[DD-PBE0 on HSE06 geometries] θ-alumina, Mg substitutional on Al next to the Al vacancy, charge -1, spin 3/2, on the Al site with 4 O at a mean 1.77 Å and the Al site with 6 O at a mean 1.93 Å, about Cs symmetry, nucleus: Al with 6 O at 1.82 to 1.95 Å, 4.78 Å from the atom with the most spin, mean of 2 alike (remark: the ground state is unsure; the isotropic part lacks core polarization): ²⁷Al Fermi contact coupling A_iso = -13.6 MHz, ²⁷Al anisotropic hyperfine constant b (A∥ = a + 2b) = 0.55 MHz
[r2SCAN meta-GGA] an O dangling bond (backed by one Si) with added CH3 near the interface of SiO2 on Si(001) (model 2), 3.8 Å into the amorphous SiO2 from interface 2 (remark: one site in one model; its depth differs with its charge; the site was built around H, so may be tight; a lower structure may be missing; not checked against measurements): energy released on binding a free CH₃ radical, EF at the VBM of Si = 2.80 eV, CH₃ binding energy vs. the free radical, positive when bound, EF at Si mid-gap = 2.42 eV, ΔEb (positive if bound) vs. free •CH₃, EF = Ec of Si = 2.05 eV
[LAK on r²SCAN geometries] a-In–Ga–Zn–O with cation ratio In:Ga:Zn = 4:1:1, O atom (bonded to 3 In; 3.13 Å from the defect) at interstitial H (charge -1; as H on metal; nearest metals Zn at 1.7 Å, In at 1.9 Å, In at 3.1 Å, Zn at 3.2 Å and In at 3.2 Å) (remark: such values missed their lab check; a learned potential made the glass; usually not the lowest form at this charge): ¹⁷O NMR quadrupolar coupling parameter C_Q = 5.08 MHz
[HSE06 hybrid DFT] H interstitial in an amorphous In-Sb mixed oxide (In:Sb = 5:1 by moles of metal), mean of the values at the individual sites (remark: a learned potential made the glass; not checked against measurements; only 4 of 12 sites gave a value; a larger cell would probably lower r2SCAN's barrier at most sites): Ea,min of the single hop from H on metal to hydroxyl, q = -1 = 0.71 eV
[r2SCAN meta-GGA] amorphous In-Ga-Zn oxide (In:Ga:Zn = 1:3:2), O atom (bonded to 1 In, 1 Ga and 2 Zn; 2.86 Å from the defect) at an O vacancy (charge +2; the missing O was bonded to 1 In and 2 Ga; nearest metals In at 2.2 Å, Ga at 2.4 Å, Ga at 2.8 Å, Ga at 2.9 Å and Zn at 3.0 Å) (remark: such values missed their lab check; a learned potential made the glass): ¹⁷O NMR quadrupolar coupling parameter C_Q = -2.35 MHz, electric-field-gradient (EFG) asymmetry η = 0.68
[DFT (PBEsol)] C diffusion along the coincidence interface of Cu(111) with bcc Ta(110), matched at 14:10 surface cells, rotated by 10.2°, Ta strained by 3.1% and -2.7% (remark: the same calculation in r2SCAN missed its lab check; an idealized interface): energy of substitutional C relative to the lowest-energy C configuration there = 0.43 eV
[HSE06 hybrid DFT] zincblende Si₀.₅Ge₀.₅, B substitutional on Si next to F at an interstitial site, an ordered alloy, charge -1, spin 1/2, about C3v symmetry, nucleus: Ge with 4 Si at 2.39 to 2.40 Å, 3.32 Å from the atom with the most spin, mean of 3 alike (remark: this charge is never the stable one; probably depends on the cell's size; the isotropic part lacks core polarization): smallest-magnitude principal value of the ⁷³Ge hyperfine tensor = -16.5 MHz, principal HFCC A(⁷³Ge), intermediate in magnitude = -17.5 MHz, ⁷³Ge principal hyperfine coupling constant (largest in magnitude) = -17.6 MHz
[DFT-LDA] rs-Al₀.₇₅Sc₀.₂₅N with 4.17 cation% Zn and 4.17 cation% Si, stress-free, Al₃₂Sc₁₂Si₂Zn₂N₄₈ SQS supercell, one configuration (remark: the same calculation in r2SCAN+rVV10 missed its lab check): energy difference from the wurtzite phase, E − E_wurtzite = 98.0 meV per formula unit
[r²SCAN-D4//ωB97X-D3(BJ)] gas-phase dissociative ionization e⁻ + LaH(NMe2)2 → La(NMe2)2 + H⁺ + 2 e⁻ (remark: not checked against measurements): thermochemical threshold at 0 K = 16.42 eV
[r2SCAN meta-GGA] indium zinc oxide (amorphous, 2 In per 1 Zn), Zn atom (neighbours O at 1.94, 1.96, 2.06 and 2.10 Å; nearest metal Zn at 2.93 Å; 3.77 Å from the defect) at interstitial H (charge +1; as a hydroxyl; nearest metals Zn at 2.4 Å, In at 2.5 Å, Zn at 2.5 Å, In at 2.9 Å and Zn at 3.1 Å) (remark: not checked against measurements; a learned potential made the glass; without the cell's charged background, about 0.2 eV higher per unit of positive charge; with the core hole its sign may differ): initial-state Zn 1s core-level shift (CLS) from the mean Zn binding energy in the defect-free film = 0.26 eV, defect-induced initial-state shift in the Zn 1s binding energy of the same atom = 0.44 eV
[HSE06 on r²SCAN+rVV10 geometries] P3̅m1 HfS₂ with As at 6.2×10²⁰ cm⁻³ on 2.08% of S sites, neutral dopants periodically arranged in the layered bulk, cell fixed to the undoped r2SCAN+rVV10 one, spin-orbit interaction omitted (remark: not checked against measurements): magnetic moment per impurity atom = 1 Bohr magnetons, local magnetization on As = 0.30 Bohr magnetons, magnetization on the sites adjacent to As = 0.06 Bohr magnetons
[rev-vdW-DF2] the reaction Ta(CH3)3Cl2* → Ta(CH2)(CH3)2Cl2* + H* on Si-terminated TaSi2(10-12) precovered with 17.7 Ta per nm², 1.53 nm² cell (remark: this method missed its lab check on clean surfaces' barriers; the layer has a lower arrangement that the search missed): ETS − E(gas-phase reactant) = -4.65 eV, transition-state destabilisation relative to the clean surface, both energies referenced to the gas (positive = less stable) = -3.92 eV